Simulation summary

Crystal & System & Functional & Remark & log10 of the reactive sticking probability at 300 °C, assuming no blocking by the layer \\
\hline
the reaction CH3OH* → CH3O* + H* on Ir(111) precovered with 1.9 hfac per nm² & 1.61 nm² cell, hfac: hexafluoroacetylacetonate & harmonic transition-state theory on rev-vdW-DF2 & this method missed its lab check on clean surfaces' barriers; the barrier may be too high, as the path starts above the reactants' lowest state; any barrier to entering the layer is left out & -4.1 \\
reaction chd* → cyclo[CH2CHCHCHCHCH]* + H* on Ru(0001) precovered with 0.6 cymene per nm² & 1.59 nm² cell, chd: 1,3-cyclohexadiene, cymene: p-cymene & harmonic transition-state theory on r2SCAN+rVV10//rev-vdW-DF2 & the same calculation in rev-vdW-DF2 missed its lab check on clean surfaces' barriers; any barrier to entering the layer is left out; may be too fast, as any rise to the separated fragments isn't counted & 0.0 \\
the reaction CH3CH2I* → CH2CH2I* + H* on Rh(111) precovered with 9.9 F per nm² & 1.01 nm² cell & harmonic transition-state theory on RPBE//rev-vdW-DF2 & the barrier may be too high, as the path starts above the reactants' lowest state; any barrier to entering the layer is left out & -13.5 \\
MoOCl$_{3}$(ads) → MoCl$_{3}$(ads) + O(ads) on Mo(110) at a H precoverage of 10.7 nm⁻² & 1.12 nm² cell & harmonic transition-state theory on r2SCAN+rVV10//rev-vdW-DF2 & the same calculation in rev-vdW-DF2 missed its lab check on clean surfaces' barriers; may be too fast, as any rise to the separated fragments isn't counted & 0.0 \\